{"compound": "Si–O bond cleavage in Si(OSiH3)(OH)2-OSiH3 (a cluster model of SiO2) by HF together with H3O⁺ in aqueous solution", "system": "3 further explicit waters, etchant at 1 mol/L, its parts already together, associative path", "method": "PBE0-D3(BJ)/SMD//B3LYP-D4", "remark": "this method missed its lab check", "ΔG of the reactant complex vs. separated reactants (25 °C) [kJ mol⁻¹]": 27.1, "Gibbs free energy of the first transition state (Si-F bond formation and 3 H transfers) relative to the separated reactants at 25 °C [kJ mol⁻¹]": 72.6, "ΔG of the first intermediate (adduct) vs. separated reactants at 25 °C [kJ mol⁻¹]": 26.8, "Gibbs free energy of the second transition state (H transfer) relative to the separated reactants at 25 °C [kJ mol⁻¹]": 55.5, "Gibbs energy ΔG of the 2nd intermediate (addition complex) relative to the infinitely separated reactants at 25 °C [kJ mol⁻¹]": 48.4, "Gibbs free energy of TS3 (H transfer) relative to the separated reactants at 25 °C [kJ mol⁻¹]": 47.9}
{"compound": "wet-etch step in which aqueous H2PO4⁻ breaks the Si-O bond of the SiO2 cluster model Si(OSiH3)3-OH", "system": "3 further explicit waters, etchant at 1 mol/L, associative path", "method": "ωB97M-V/C-PCM//B3LYP-D4", "remark": "this method missed its lab check", "ΔG of the reactant complex vs. separated reactants (25 °C) [kJ mol⁻¹]": 13.9, "Gibbs free energy of the first transition state (Si-O bond formation) relative to the separated reactants at 25 °C [kJ mol⁻¹]": 42.6, "ΔG(INT) vs. separated reactants (adduct, 25 °C) [kJ mol⁻¹]": 30.9, "Gibbs energy of the Si–O cleavage/H-transfer transition state TS2 at 25 °C relative to the reactants at infinite separation [kJ mol⁻¹]": 47.3, "ΔG_PC relative to isolated reactants (T = 25 °C) [kJ mol⁻¹]": 15.8}
{"compound": "aqueous cleavage of the Si-N bond of SiH2(NH2)-NHSiH3 (a cluster model of hydrogen-rich nitride or polysilazane) by F⁻", "system": "3 further explicit waters, etchant at 1 mol/L, associative path", "method": "ωB97M-V/C-PCM//B3LYP-D4", "remark": "this method missed its lab check", "ΔG of the reactant complex vs. separated reactants (25 °C) [kJ mol⁻¹]": 29.5, "Gibbs free energy of the first transition state (Si-F bond formation) relative to the separated reactants at 25 °C [kJ mol⁻¹]": 50.0, "ΔG of the first intermediate (adduct) vs. separated reactants at 25 °C [kJ mol⁻¹]": 30.8, "Gibbs free energy of the second transition state (H transfer) relative to the separated reactants at 25 °C [kJ mol⁻¹]": 44.1, "Gibbs energy ΔG of the 2nd intermediate (addition complex) relative to the infinitely separated reactants at 25 °C [kJ mol⁻¹]": 28.8, "ΔG(TS3, Si–O formation) vs. separated reactants at 25 °C [kJ mol⁻¹]": 66.2}
{"compound": "wet-etch step in which aqueous OH⁻ breaks the Sc-O bond of the Sc2O3 cluster model Sc(OH)F(H2O)-OSc(OH)2(H2O)", "system": "3 further explicit waters, etchant at 1 mol/L, hydrolysis", "method": "ωB97M-V/C-PCM//B3LYP-D4", "remark": "this method missed its lab check; includes the metal's uptake of water; the metal may hold too few waters; forms with a further bridge, which can be much lower, were left out", "ΔG of the reactant complex vs. separated reactants (25 °C) [kJ mol⁻¹]": -132.1, "free energy change from the separate reactants to the Sc-O bond-breaking transition state at 25 °C [kJ mol⁻¹]": -83.7, "ΔG_PC relative to isolated reactants (T = 25 °C) [kJ mol⁻¹]": -86.7}
{"compound": "the aqueous cleavage of the Si-O bond of Si(OH)3-OSiH3 (a cluster model of SiO2) by two HF", "system": "3 further explicit waters, etchant at 1 mol/L, its parts already together, associative path", "method": "ωB97M-V/C-PCM//B3LYP-D4", "remark": "this method missed its lab check", "ΔG of the reactant complex vs. separated reactants (25 °C) [kJ mol⁻¹]": 28.0, "first transition-state free energy with respect to infinitely separated reactants (silicon–fluorine bond formation and hydrogen transfer, 25 °C) [kJ mol⁻¹]": 66.3, "ΔG of the first intermediate (adduct) vs. separated reactants at 25 °C [kJ mol⁻¹]": 49.6, "Gibbs free energy of TS2 (3 H transfers) relative to the separated reactants at 25 °C [kJ mol⁻¹]": 55.5, "Gibbs energy ΔG of the 2nd intermediate (addition complex) relative to the infinitely separated reactants at 25 °C [kJ mol⁻¹]": 40.4, "ΔG_PC relative to isolated reactants (T = 25 °C) [kJ mol⁻¹]": 15.1}
{"compound": "aqueous cleavage of the Ge-S bond of Ge(OH)3-SGeH3 (a cluster model of sulfur-passivated germanium) by H3PO4", "system": "3 further explicit waters, etchant at 1 mol/L, associative path", "method": "LC-ωPBE-D3(BJ)/SMD//B3LYP-D4", "remark": "this method missed its lab check", "ΔG of the reactant complex vs. separated reactants (25 °C) [kJ mol⁻¹]": 26.9, "first transition-state free energy with respect to infinitely separated reactants (germanium–oxygen bond formation and hydrogen transfer, 25 °C) [kJ mol⁻¹]": 66.9, "ΔG(INT) vs. separated reactants (adduct, 25 °C) [kJ mol⁻¹]": 27.5, "Gibbs energy of the Ge–S cleavage/H-transfer transition state TS2 at 25 °C relative to the reactants at infinite separation [kJ mol⁻¹]": 82.3, "ΔG_PC relative to isolated reactants (T = 25 °C) [kJ mol⁻¹]": 32.3}
{"compound": "aqueous cleavage of the Ti-N bond of Ti(NH2)3-NHTi(NH2)3 (a cluster model of a nitrogen-rich nitride of Ti) by H3PO4", "system": "3 further explicit waters, etchant at 1 mol/L, a path on which the metal first binds the new group", "method": "LC-ωPBE-D3(BJ)/SMD//B3LYP-D4", "remark": "this method missed its lab check; includes the metal's uptake of water; the metal may hold too few waters; forms with a further bridge, which can be much lower, were left out", "ΔG of the reactant complex vs. separated reactants (25 °C) [kJ mol⁻¹]": -423.0, "Gibbs energy with respect to the infinitely separated reactants of the intermediate with the bond intact and a new group other than water coordinated to the metal at 25 °C [kJ mol⁻¹]": -486.0, "ΔG_PC relative to isolated reactants (T = 25 °C) [kJ mol⁻¹]": -589.3}
{"compound": "aqueous reaction Ga(OH)2(H2O)-OSi(OH)3 + F⁻ (Ga–O cleavage, Ga silicate cluster model)", "system": "3 further explicit waters, etchant at 1 mol/L, a path on which the metal first binds the new group", "method": "LC-ωPBE-D3(BJ)/SMD//B3LYP-D4", "remark": "this method missed its lab check; includes the metal's uptake of water; the metal may hold too few waters; forms with a further bridge, which can be much lower, were left out", "ΔG of the reactant complex vs. separated reactants (25 °C) [kJ mol⁻¹]": -3.8, "Gibbs free energy of the first transition state (Ga-F bond formation) relative to the separated reactants at 25 °C [kJ mol⁻¹]": 19.2, "free-energy difference at 25 °C (first intermediate, with the bond intact and a non-water entering group attached to the metal, minus separated reactants) [kJ mol⁻¹]": -24.3, "Gibbs free energy of TS2 (2 H transfers) relative to the separated reactants at 25 °C [kJ mol⁻¹]": 31.5, "G_rel of intermediate 2 after coordination of a new non-water ligand to the metal and before bond cleavage (25 °C, reference: separated reactants) [kJ mol⁻¹]": 6.1, "Gibbs free energy of TS3 (Ga-O bond cleavage) relative to the separated reactants at 25 °C [kJ mol⁻¹]": 4.5}
{"compound": "SiF3-OSi(OH)3 + NH2OH(aq) (Si–O cleavage, attack via the etchant's O, SiO2 cluster model)", "system": "3 further explicit waters, etchant at 1 mol/L, associative path", "method": "ωB97M-V/C-PCM//B3LYP-D4", "remark": "this method missed its lab check", "ΔG of the reactant complex vs. separated reactants (25 °C) [kJ mol⁻¹]": 16.3, "first transition-state free energy with respect to infinitely separated reactants (silicon–oxygen bond formation and hydrogen transfer, 25 °C) [kJ mol⁻¹]": 25.8, "ΔG of the first intermediate (adduct) vs. separated reactants at 25 °C [kJ mol⁻¹]": -15.5, "Gibbs free energy of TS2 (Si–O bond formation) relative to the separated reactants at 25 °C [kJ mol⁻¹]": 4.2, "Gibbs energy ΔG of the 2nd intermediate (addition complex) relative to the infinitely separated reactants at 25 °C [kJ mol⁻¹]": -7.2, "G(TS3) − G(separated reactants) at 25 °C for Si–O bond breaking with 2 H transfers [kJ mol⁻¹]": 28.1}
{"compound": "aqueous Sc-O scission with HCl as the etching species (Sc(OH)2(H2O)-OSc(OH)2(H2O) cluster for Sc2O3)", "system": "3 further explicit waters, etchant at 1 mol/L, its parts already together, a path on which the metal first binds the new group", "method": "ωB97M-V/C-PCM//B3LYP-D4", "remark": "this method missed its lab check; includes the metal's uptake of water; the metal may hold too few waters; forms with a further bridge, which can be much lower, were left out", "ΔG of the reactant complex vs. separated reactants (25 °C) [kJ mol⁻¹]": -130.6, "Gibbs free energy of the first transition state (Sc-Cl bond formation) relative to the separated reactants at 25 °C [kJ mol⁻¹]": -122.7, "Gibbs energy with respect to the infinitely separated reactants of the intermediate with the bond intact and a new group other than water coordinated to the metal at 25 °C [kJ mol⁻¹]": -152.2, "relative free energy of TS2 at 25 °C (Sc-O cleavage, separated reactants taken as zero) [kJ mol⁻¹]": -69.1, "ΔG_PC relative to isolated reactants (T = 25 °C) [kJ mol⁻¹]": -121.5}
{"compound": "Si-Si cleavage reaction between F⁻(aq) and the SiH2(OH)-SiH(SiH3)2 cluster model of silicon", "system": "3 further explicit waters, etchant at 1 mol/L, associative path", "method": "LC-ωPBE-D3(BJ)/SMD//B3LYP-D4", "remark": "this method missed its lab check", "ΔG of the reactant complex vs. separated reactants (25 °C) [kJ mol⁻¹]": 24.7, "Gibbs free energy of the first transition state (Si-F bond formation) relative to the separated reactants at 25 °C [kJ mol⁻¹]": 45.2, "ΔG of the first intermediate (adduct) vs. separated reactants at 25 °C [kJ mol⁻¹]": 38.3, "second-intermediate free energy referenced to the free reactants (bond broken, entering group bonded to the centre, 25 °C) [kJ mol⁻¹]": 46.6, "Gibbs free energy of TS3 (H transfer) relative to the separated reactants at 25 °C [kJ mol⁻¹]": 53.4, "ΔG_PC relative to isolated reactants (T = 25 °C) [kJ mol⁻¹]": -39.0}
{"compound": "rupture of the Si–N linkage of Si(NH2)3–NHSiH3 (a molecular model of silicon nitride) by HF and H3O⁺ acting together in water", "system": "3 further explicit waters, etchant at 1 mol/L, its parts already together, associative path", "method": "PBE0-D3(BJ)/SMD//B3LYP-D4", "remark": "this method missed its lab check", "ΔG of the reactant complex vs. separated reactants (25 °C) [kJ mol⁻¹]": -44.4, "Gibbs free energy of the first transition state (Si-F bond formation) relative to the separated reactants at 25 °C [kJ mol⁻¹]": -22.6, "ΔG of the first intermediate (adduct) vs. separated reactants at 25 °C [kJ mol⁻¹]": -110.2, "Gibbs free energy of TS2 (Si–O bond formation) relative to the separated reactants at 25 °C [kJ mol⁻¹]": -73.4, "Gibbs energy ΔG of the 2nd intermediate (addition complex) relative to the infinitely separated reactants at 25 °C [kJ mol⁻¹]": -83.9, "free energy of the third transition state (2 hydrogen transfers) relative to the isolated reactants at 25 °C [kJ mol⁻¹]": -82.4}
{"compound": "rupture of the Si–N linkage of Si(NH2)3–NHSiF3 (a molecular model of silicon nitride) by HF and H3O⁺ acting together in water", "system": "3 further explicit waters, etchant at 1 mol/L, its parts already together, associative path", "method": "ωB97M-V/C-PCM//B3LYP-D4", "remark": "this method missed its lab check", "ΔG of the reactant complex vs. separated reactants (25 °C) [kJ mol⁻¹]": -22.2, "first transition-state free energy with respect to infinitely separated reactants (silicon–oxygen bond formation and hydrogen transfer, 25 °C) [kJ mol⁻¹]": -9.8, "ΔG of the first intermediate (adduct) vs. separated reactants at 25 °C [kJ mol⁻¹]": -31.3, "Gibbs energy ΔG of the 2nd intermediate (addition complex) relative to the infinitely separated reactants at 25 °C [kJ mol⁻¹]": -84.4, "Gibbs free energy of TS3 (H transfer) relative to the separated reactants at 25 °C [kJ mol⁻¹]": -69.6, "relative Gibbs energy of intermediate 3 (adduct, 25 °C, separated reactants = 0) [kJ mol⁻¹]": -78.7}
{"compound": "aqueous oxidation of the Ge-Ge bond of Ge(GeH3)(SiH3)(OH)-GeH3 (a cluster model of SiGe) by peracetic acid", "system": "3 further explicit waters, etchant at 1 mol/L, one-step oxidation", "method": "ωB97M-V/SMD//B3LYP-D4", "remark": "this method missed its lab check", "ΔG of the reactant complex vs. separated reactants (25 °C) [kJ mol⁻¹]": 18.0, "ΔG_PC relative to isolated reactants (T = 25 °C) [kJ mol⁻¹]": -361.5}
{"compound": "H2O2-mediated Ga–O bond scission in the Ga2O3 model cluster Ga(OH)2(H2O)-OGa(OH)2(H2O) in water without cleavage of the etchant's O–O bond", "system": "3 further explicit waters, etchant at 1 mol/L, a path on which the metal first binds the new group", "method": "PBE0-D3(BJ)/SMD//B3LYP-D4", "remark": "this method missed its lab check; includes the metal's uptake of water; the metal may hold too few waters; forms with a further bridge, which can be much lower, were left out", "ΔG of the reactant complex vs. separated reactants (25 °C) [kJ mol⁻¹]": -10.3, "free-energy difference at 25 °C (first intermediate, with the bond intact and a non-water entering group attached to the metal, minus separated reactants) [kJ mol⁻¹]": 9.2, "G_rel of intermediate 2 after coordination of a new non-water ligand to the metal and before bond cleavage (25 °C, reference: separated reactants) [kJ mol⁻¹]": -6.7, "Gibbs free energy of TS3 (Ga-O bond cleavage) relative to the separated reactants at 25 °C [kJ mol⁻¹]": 31.0, "ΔG_PC relative to isolated reactants (T = 25 °C) [kJ mol⁻¹]": 8.4}
{"compound": "the aqueous cleavage of the Sc-O bond of Sc(OH)F(H2O)-OSc(OH)2(H2O) (a cluster model of Sc2O3) by acid hydrolysis with H3O⁺", "system": "3 further explicit waters, etchant at 1 mol/L, hydrolysis", "method": "ωB97M-V/C-PCM//B3LYP-D4", "remark": "this method missed its lab check; includes the metal's uptake of water; the metal may hold too few waters; forms with a further bridge, which can be much lower, were left out", "ΔG of the reactant complex vs. separated reactants (25 °C) [kJ mol⁻¹]": -143.3, "free energy change from the separate reactants to the Sc-O bond-breaking transition state at 25 °C [kJ mol⁻¹]": -68.7, "ΔG_PC relative to isolated reactants (T = 25 °C) [kJ mol⁻¹]": -76.5}
{"compound": "aqueous cleavage of the P-O bond of [PH(O)2-OCH2CH3]⁻ by acid hydrolysis with H3O⁺", "system": "3 further explicit waters, etchant at 1 mol/L, direct path with no adduct", "method": "LC-ωPBE-D3(BJ)/SMD//B3LYP-D4", "remark": "this method missed its lab check", "ΔG of the reactant complex vs. separated reactants (25 °C) [kJ mol⁻¹]": 1.5, "ΔG_TS vs. isolated reactants (P–O formation + P–O scission + 2 H transfers, T = 25 °C) [kJ mol⁻¹]": 113.6, "ΔG_PC relative to isolated reactants (T = 25 °C) [kJ mol⁻¹]": -11.9}
{"compound": "wet-etch step in which water, with the help of H3PO4(aq), cleaves the B-O bond of B(OH)F-OSi(OH)3 (model cluster for borosilicate glass)", "system": "3 further explicit waters, etchant at 1 mol/L, associative path", "method": "ωB97M-V/SMD//B3LYP-D4", "remark": "this method missed its lab check", "ΔG of the reactant complex vs. separated reactants (25 °C) [kJ mol⁻¹]": 11.1, "Gibbs free energy of the first transition state (B-O bond formation) relative to the separated reactants at 25 °C [kJ mol⁻¹]": 27.5, "ΔG of the first intermediate (adduct) vs. separated reactants at 25 °C [kJ mol⁻¹]": 0.1, "Gibbs energy ΔG of the 2nd intermediate (addition complex) relative to the infinitely separated reactants at 25 °C [kJ mol⁻¹]": 15.1, "Gibbs free energy of TS3 (B-O bond cleavage and H transfer) relative to the separated reactants at 25 °C [kJ mol⁻¹]": 48.7, "ΔG_PC relative to isolated reactants (T = 25 °C) [kJ mol⁻¹]": 17.8}
{"compound": "aqueous-phase rupture of the Mo–O linkage in MoO2(OH)-OMoO2OH, a cluster mimicking MoO3, by HF2⁻ in the presence of NH4⁺", "system": "3 further explicit waters, etchant at 1 mol/L, its parts already together, a path on which the metal first binds the new group", "method": "ωB97M-V/C-PCM//B3LYP-D4", "remark": "this method missed its lab check; includes the metal's uptake of water; the metal may hold too few waters; forms with a further bridge, which can be much lower, were left out", "ΔG of the reactant complex vs. separated reactants (25 °C) [kJ mol⁻¹]": 1.3, "first transition-state free energy with respect to infinitely separated reactants (molybdenum–fluorine bond formation and hydrogen transfer, 25 °C) [kJ mol⁻¹]": -2.9, "Gibbs energy with respect to the infinitely separated reactants of the intermediate with the bond intact and a new group other than water coordinated to the metal at 25 °C [kJ mol⁻¹]": -15.4, "ΔG_PC relative to isolated reactants (T = 25 °C) [kJ mol⁻¹]": 2.2}
{"compound": "aqueous cleavage of the Si-O bond of Si((CH2)3NH2)(OH)2-OSiH3 (a cluster model of a low-k film or a silane's monolayer) by HF with H3O⁺", "system": "3 further explicit waters, etchant at 1 mol/L, its parts already together, associative path", "method": "LC-ωPBE-D3(BJ)/SMD//B3LYP-D4", "remark": "this method missed its lab check", "ΔG of the reactant complex vs. separated reactants (25 °C) [kJ mol⁻¹]": -41.8, "Gibbs free energy of the first transition state (Si-F bond formation) relative to the separated reactants at 25 °C [kJ mol⁻¹]": 4.3, "ΔG of the first intermediate (adduct) vs. separated reactants at 25 °C [kJ mol⁻¹]": -5.6, "Gibbs energy ΔG of the 2nd intermediate (addition complex) relative to the infinitely separated reactants at 25 °C [kJ mol⁻¹]": -18.7, "Gibbs free energy of TS3 (Si-O bond cleavage) relative to the separated reactants at 25 °C [kJ mol⁻¹]": -11.8, "ΔG_PC relative to isolated reactants (T = 25 °C) [kJ mol⁻¹]": -42.1}
{"compound": "Ge-H cleavage by HF2⁻(aq) in GeH3-H", "system": "3 further explicit waters, etchant at 1 mol/L, direct path with no adduct", "method": "ωB97M-V/C-PCM//B3LYP-D4", "remark": "this method missed its lab check", "ΔG of the reactant complex vs. separated reactants (25 °C) [kJ mol⁻¹]": 34.0, "relative Gibbs free energy of the TS for Ge–F formation, Ge–H cleavage and H transfer at 25 °C (separated reactants = 0) [kJ mol⁻¹]": 132.6, "ΔG_PC relative to isolated reactants (T = 25 °C) [kJ mol⁻¹]": 11.5}
{"compound": "OH⁻-induced Si–Si bond breaking in water at Si(OH)-Si underneath the dimer of the H-passivated Si9 cage mimicking Si(100)", "system": "3 further explicit waters, etchant at 1 mol/L, associative path", "method": "r2SCAN-D4/SMD//B3LYP-D4", "remark": "this method missed its lab check", "ΔG of the reactant complex vs. separated reactants (25 °C) [kJ mol⁻¹]": -23.1, "first transition-state free energy with respect to infinitely separated reactants (silicon–oxygen bond formation and hydrogen transfer, 25 °C) [kJ mol⁻¹]": 33.9, "ΔG of the first intermediate (adduct) vs. separated reactants at 25 °C [kJ mol⁻¹]": 3.1, "Gibbs free energy ΔG at 25 °C of the second transition state, in which the Si–Si bond breaks, referenced to infinitely separated reactants [kJ mol⁻¹]": 13.6, "second-intermediate free energy referenced to the free reactants (bond broken, entering group bonded to the centre, 25 °C) [kJ mol⁻¹]": -13.5, "Gibbs free energy of TS3 (H transfer) relative to the separated reactants at 25 °C [kJ mol⁻¹]": -12.7}
{"compound": "aqueous GeH3-H + H2O reaction (Ge-H cleavage)", "system": "3 further explicit waters, in pure water, direct path with no adduct", "method": "ωB97M-V/C-PCM//B3LYP-D4", "remark": "this method missed its lab check", "ΔG of the reactant complex vs. separated reactants (25 °C) [kJ mol⁻¹]": 25.9, "free energy change at 25 °C from the separate reactants to the transition state for Ge-O bond making, Ge-H bond breaking and 4 H transfers [kJ mol⁻¹]": 197.1, "ΔG_PC relative to isolated reactants (T = 25 °C) [kJ mol⁻¹]": 16.8}
{"compound": "the aqueous cleavage of the Y-O bond of Y(OH)F(H2O)-OY(OH)2(H2O) (a cluster model of Y2O3) by water", "system": "3 further explicit waters, in pure water, hydrolysis", "method": "ωB97M-V/C-PCM//B3LYP-D4", "remark": "this method missed its lab check; includes the metal's uptake of water; the metal may hold too few waters; forms with a further bridge, which can be much lower, were left out", "ΔG of the reactant complex vs. separated reactants (25 °C) [kJ mol⁻¹]": -125.9, "free energy change from the separate reactants to the Y-O bond-breaking transition state at 25 °C [kJ mol⁻¹]": -59.5, "ΔG_PC relative to isolated reactants (T = 25 °C) [kJ mol⁻¹]": -58.6}
{"compound": "aqueous cleavage of the Si-H bond of Si(SiH3)3-H (a cluster model of silicon) by two HF", "system": "3 further explicit waters, etchant at 1 mol/L, its parts already together, direct path with no adduct", "method": "ωB97M-V/C-PCM//B3LYP-D4", "remark": "this method missed its lab check", "ΔG of the reactant complex vs. separated reactants (25 °C) [kJ mol⁻¹]": 40.8, "free energy change at 25 °C from the separate reactants to the transition state for Si-F bond making, Si-H bond breaking and 5 H transfers [kJ mol⁻¹]": 114.1, "ΔG_PC relative to isolated reactants (T = 25 °C) [kJ mol⁻¹]": -16.3}
{"compound": "Si–O bond cleavage in Si(OSiH3)2F-OSiH3 (a cluster model of SiO2) by H3PO4 together with H3O⁺ in aqueous solution", "system": "3 further explicit waters, etchant at 1 mol/L, its parts already together, associative path", "method": "r2SCAN-D4/SMD//B3LYP-D4", "remark": "this method missed its lab check", "ΔG of the reactant complex vs. separated reactants (25 °C) [kJ mol⁻¹]": 21.0, "Gibbs free energy of the first transition state (Si-O bond formation) relative to the separated reactants at 25 °C [kJ mol⁻¹]": 56.7, "ΔG of the first intermediate (adduct) vs. separated reactants at 25 °C [kJ mol⁻¹]": 43.8, "Gibbs energy ΔG of the 2nd intermediate (addition complex) relative to the infinitely separated reactants at 25 °C [kJ mol⁻¹]": 55.8, "Gibbs free energy of TS3 (Si-O bond cleavage) relative to the separated reactants at 25 °C [kJ mol⁻¹]": 60.5, "ΔG_PC relative to isolated reactants (T = 25 °C) [kJ mol⁻¹]": 33.3}
{"compound": "Si-N cleavage reaction in the SiN_x wet etch by aqueous HF (model cluster Si(OH)F2-NHSiH3)", "system": "3 further explicit waters, etchant at 1 mol/L, associative path", "method": "PBE0-D3(BJ)/SMD//B3LYP-D4", "remark": "this method missed its lab check", "ΔG of the reactant complex vs. separated reactants (25 °C) [kJ mol⁻¹]": 16.4, "Gibbs free energy of the first transition state (Si-F bond formation and 2 H transfers) relative to the separated reactants at 25 °C [kJ mol⁻¹]": 36.3, "ΔG of the first intermediate (adduct) vs. separated reactants at 25 °C [kJ mol⁻¹]": 8.8, "Gibbs free energy of the second transition state (H transfer) relative to the separated reactants at 25 °C [kJ mol⁻¹]": 12.6, "Gibbs energy ΔG of the 2nd intermediate (addition complex) relative to the infinitely separated reactants at 25 °C [kJ mol⁻¹]": -14.0, "ΔG_PC relative to isolated reactants (T = 25 °C) [kJ mol⁻¹]": -40.7}
{"compound": "Zn-O bond-breaking step in the etching of In, Ga, Zn or Sn oxide (e.g. IGZO or ITO, modeled by the Zn(OH)(H2O)2-OSn(OH)3 cluster) by aqueous OH⁻", "system": "3 further explicit waters, etchant at 1 mol/L, hydrolysis", "method": "PBE0-D3(BJ)/SMD//B3LYP-D4", "remark": "this method missed its lab check; includes the metal's uptake of water; the metal may hold too few waters; forms with a further bridge, which can be much lower, were left out", "ΔG of the reactant complex vs. separated reactants (25 °C) [kJ mol⁻¹]": -113.3, "free energy change from the separate reactants to the Zn-O bond-breaking transition state at 25 °C [kJ mol⁻¹]": -56.2, "ΔG_PC relative to isolated reactants (T = 25 °C) [kJ mol⁻¹]": -73.9}
{"compound": "aqueous cleavage of the Si-N bond of Si(OH)3-NH2 (a cluster model of silicon nitride) by water (helped by acetic acid)", "system": "3 further explicit waters, etchant at 1 mol/L, associative path", "method": "ωB97M-V/C-PCM//B3LYP-D4", "remark": "this method missed its lab check", "ΔG of the reactant complex vs. separated reactants (25 °C) [kJ mol⁻¹]": 8.0, "first transition-state free energy with respect to infinitely separated reactants (silicon–oxygen bond formation and hydrogen transfer, 25 °C) [kJ mol⁻¹]": 24.8, "ΔG(INT) vs. separated reactants (adduct, 25 °C) [kJ mol⁻¹]": -9.3, "relative free energy of TS2 at 25 °C (Si-N cleavage, separated reactants taken as zero) [kJ mol⁻¹]": 0.4, "ΔG_PC relative to isolated reactants (T = 25 °C) [kJ mol⁻¹]": -53.6}
{"compound": "the aqueous cleavage of the In-O bond of In(OH)2(H2O)-OIn(OH)2(H2O) (a cluster model of In2O3) by oxalic acid", "system": "3 further explicit waters, etchant at 1 mol/L, a path on which the metal first binds the new group", "method": "LC-ωPBE-D3(BJ)/SMD//B3LYP-D4", "remark": "this method missed its lab check; includes the metal's uptake of water; the metal may hold too few waters; forms with a further bridge, which can be much lower, were left out", "ΔG of the reactant complex vs. separated reactants (25 °C) [kJ mol⁻¹]": -76.0, "Gibbs free energy of the first transition state (In-O bond formation) relative to the separated reactants at 25 °C [kJ mol⁻¹]": -41.0, "free-energy difference at 25 °C (first intermediate, with the bond intact and a non-water entering group attached to the metal, minus separated reactants) [kJ mol⁻¹]": -108.8, "Gibbs free energy of TS2 (In–O bond formation) relative to the separated reactants at 25 °C [kJ mol⁻¹]": -85.0, "G_rel of intermediate 2 after coordination of a new non-water ligand to the metal and before bond cleavage (25 °C, reference: separated reactants) [kJ mol⁻¹]": -139.4, "ΔG_PC relative to isolated reactants (T = 25 °C) [kJ mol⁻¹]": -94.5}
{"compound": "aqueous cleavage of the Hf-O bond of Hf(OH)3-OY(OH)2(H2O) (a cluster model of doped or mixed HfO2) by acid hydrolysis with H3O⁺", "system": "3 further explicit waters, etchant at 1 mol/L, hydrolysis", "method": "ωB97M-V/SMD//B3LYP-D4", "remark": "this method missed its lab check; includes the metal's uptake of water; the metal may hold too few waters; forms with a further bridge, which can be much lower, were left out", "ΔG of the reactant complex vs. separated reactants (25 °C) [kJ mol⁻¹]": -145.1, "Gibbs energy of the transition state relative to the separated reactants (Hf-O breaks and H transfer, 25 °C) [kJ/mol]": -105.6}
{"compound": "reaction [Al(OH)3–OSi(OH)3]⁻(aq) + HCl(aq) (Al–O cleavage, Al silicate cluster model)", "system": "3 further explicit waters, etchant at 1 mol/L, its parts already together, a path on which the metal first binds the new group", "method": "LC-ωPBE-D3(BJ)/SMD//B3LYP-D4", "remark": "this method missed its lab check; includes the metal's uptake of water; the metal may hold too few waters; forms with a further bridge, which can be much lower, were left out", "ΔG of the reactant complex vs. separated reactants (25 °C) [kJ mol⁻¹]": -32.0, "first transition-state free energy with respect to infinitely separated reactants (aluminum–chlorine bond formation and hydrogen transfer, 25 °C) [kJ mol⁻¹]": 18.3, "Gibbs energy with respect to the infinitely separated reactants of the intermediate with the bond intact and a new group other than water coordinated to the metal at 25 °C [kJ mol⁻¹]": 4.4, "relative free energy of TS2 at 25 °C (Al-O cleavage, separated reactants taken as zero) [kJ mol⁻¹]": 16.1, "ΔG_PC relative to isolated reactants (T = 25 °C) [kJ mol⁻¹]": -0.3}